{"compound": "MgF₂·2H₂O", "space_group": "#12", "method": "r²SCAN+rVV10", "number of 2p electrons per oxygen atom in filled states": 5.1, "occupied O 2p band center relative to the valence band maximum [eV]": -3.19, "number of 1s electrons per hydrogen atom in filled states": 0.3, "occupied H 1s band center relative to the valence band maximum [eV]": -6.35, "number of 2p electrons per fluorine atom in filled states": 5.8, "occupied F 2p band center relative to the valence band maximum [eV]": -2.51}
{"compound": "MgNiIrSn", "space_group": "#119", "method": "DFT-r2SCAN", "number of 5p electrons per tin atom in filled states": 3.2, "tin 5p band centre (filled states only, Fermi level at zero) [eV]": -4.53}
{"compound": "Na₂InSnCl₅", "space_group": "#36", "method": "r²SCAN+rVV10", "number of 5s electrons per indium atom in filled states": 1.9, "occupied In 5s band center relative to the valence band maximum [eV]": -2.15, "number of 5p electrons per indium atom in filled states": 0.8, "number of 5s electrons per tin atom in filled states": 1.9, "occupied Sn 5s band center relative to the valence band maximum [eV]": -5.04, "number of 5p electrons per tin atom in filled states": 1.4}
{"compound": "Pa₂InSb₃", "space_group": "#115", "method": "r²SCAN+rVV10", "number of 5s electrons per antimony atom in filled states": 1.4, "antimony 5s band centre (filled states only, Fermi level at zero) [eV]": -9.37, "number of 5p electrons per antimony atom in filled states": 3.2, "antimony 5p band centre (filled states only, Fermi level at zero) [eV]": -2.68}
{"compound": "LaSn2Bi", "space_group": "P4/mmm", "method": "r²SCAN+rVV10", "number of 5p electrons per tin atom in filled states": 2.4, "tin 5p band centre (filled states only, Fermi level at zero) [eV]": -2.66, "number of 6s electrons per bismuth atom in filled states": 1.7, "bismuth 6s band centre (filled states only, Fermi level at zero) [eV]": -11.05, "number of 6p electrons per bismuth atom in filled states": 3.1, "bismuth 6p band centre (filled states only, Fermi level at zero) [eV]": -2.84}
{"compound": "PbBiO(AsO₄)", "space_group": "#12", "method": "DFT-r2SCAN", "number of 6p electrons per bismuth atom in filled states": 1.3, "occupied Bi 6p band center relative to the valence band maximum [eV]": -3.71, "number of 4s electrons per arsenic atom in filled states": 0.5, "occupied As 4s band center relative to the valence band maximum [eV]": -8.48, "number of 4p electrons per arsenic atom in filled states": 1.2, "occupied As 4p band center relative to the valence band maximum [eV]": -4.85}
{"compound": "C₁₉H₁₇NaO₁₉Zn₃", "space_group": "#1", "method": "r²SCAN+rVV10", "number of 2p electrons per oxygen atom in filled states": 4.9, "occupied O 2p band center relative to the valence band maximum [eV]": -3.27}
{"compound": "Y₄TeS₂", "space_group": "#166", "method": "r²SCAN+rVV10", "number of 3p electrons per sulfur atom in filled states": 4.6, "sulfur 3p band centre (filled states only, Fermi level at zero) [eV]": -5.45}
{"compound": "LiTl₂SbS₄", "space_group": "#82", "method": "r²SCAN+rVV10", "number of 6s electrons per thallium atom in filled states": 1.9, "occupied Tl 6s band center relative to the valence band maximum [eV]": -4.06, "number of 6p electrons per thallium atom in filled states": 0.9, "number of 5s electrons per antimony atom in filled states": 1.3, "occupied Sb 5s band center relative to the valence band maximum [eV]": -10.72, "number of 5p electrons per antimony atom in filled states": 2.5}
{"compound": "Cs3SrPu2Br9", "space_group": "P-3m1", "method": "r²SCAN+U", "number of 5p electrons per cesium atom in filled states": 6.0, "occupied Cs 5p band center relative to the valence band maximum [eV]": -11.14, "number of 6d electrons per plutonium atom in filled states": 1.1, "occupied Pu 6d band center relative to the valence band maximum [eV]": -5.55, "number of 5f electrons per plutonium atom in filled states": 6.0, "occupied Pu 5f band center relative to the valence band maximum [eV]": -0.44}
{"compound": "Mg₂Pd₂In", "space_group": "#127", "method": "DFT-r2SCAN", "number of 4d electrons per palladium atom in filled states": 9.6, "palladium 4d band centre (filled states only, Fermi level at zero) [eV]": -3.17, "number of 5s electrons per indium atom in filled states": 1.4, "indium 5s band centre (filled states only, Fermi level at zero) [eV]": -5.64, "number of 5p electrons per indium atom in filled states": 2.5, "indium 5p band centre (filled states only, Fermi level at zero) [eV]": -3.01}
{"compound": "Sc3Ni4Ga2", "space_group": "C2/m", "method": "DFT-r2SCAN", "number of 3d electrons per scandium atom in filled states": 1.8, "scandium 3d band centre (filled states only, Fermi level at zero) [eV]": -2.17, "number of 3d electrons per nickel atom in filled states": 8.9, "nickel 3d band centre (filled states only, Fermi level at zero) [eV]": -2.12, "number of 4s electrons per gallium atom in filled states": 1.3, "gallium 4s band centre (filled states only, Fermi level at zero) [eV]": -7.26}
{"compound": "BiMg₂VO₆", "space_group": "#62", "method": "DFT-r2SCAN", "number of 2p electrons per oxygen atom in filled states": 5.1, "occupied O 2p band center relative to the valence band maximum [eV]": -2.09}
{"compound": "CaAgTi(PO₄)₃", "space_group": "#161", "method": "DFT-r2SCAN", "number of 2p electrons per oxygen atom in filled states": 5.0, "occupied O 2p band center relative to the valence band maximum [eV]": -3.43}
{"compound": "La₂CF₂", "space_group": "#164", "method": "DFT-r2SCAN", "number of 5d electrons per lanthanum atom in filled states": 1.5, "occupied La 5d band center relative to the valence band maximum [eV]": -2.46, "number of 4f electrons per lanthanum atom in filled states": 0.2, "occupied La 4f band center relative to the valence band maximum [eV]": -1.82, "number of 2p electrons per carbon atom in filled states": 3.3, "occupied C 2p band center relative to the valence band maximum [eV]": -0.35}
{"compound": "YNiAuSi2", "space_group": "I-4m2", "method": "DFT-r2SCAN", "number of 3p electrons per silicon atom in filled states": 3.1, "silicon 3p band centre (filled states only, Fermi level at zero) [eV]": -4.04}